{"compound": "single-layer SiSe with the SnS-type structure", "system": "coherent polarization switching at fixed lattice, s = path length over all atoms", "method": "r²SCAN+rVV10", "remark": "not checked against measurements", "off-centre displacement of the metal atoms along the armchair axis at s = 0.4 Å [angstrom]": 0.55, "off-centre displacement of the metal atoms along the armchair axis at s = 0.8 Å [angstrom]": 0.29, "off-centre displacement of the metal atoms along the armchair axis at s = 1.26 Å [angstrom]": 0.05, "off-centre displacement of the metal atoms along the armchair axis at s = 1.61 Å [angstrom]": 0.00, "off-centre displacement of the metal atoms along the armchair axis at s = 2 Å [angstrom]": 0.00}